Calculated properties

amorphous InGaZnO4, In atom (bonded to 5 O; to 6 O without the defect; 2.23 Å from the defect) at an O vacancy (charge +2; the missing O was bonded to 2 In and 1 Zn; nearest metals In at 2.2 Å, Ga at 2.4 Å, Zn at 2.7 Å, Ga at 3.0 Å and In at 3.0 Å) by r²SCAN (remark: not checked against measurements; a learned potential made the glass; without the cell's charged background, about 0.2 eV higher per unit of positive charge; with the core hole its sign may differ) → initial-state In 1s binding-energy shift (relative to its element's mean in the defect-free film) -0.06 eV, initial-state In 1s binding-energy shift (relative to the same atom without the defect) -0.08 eV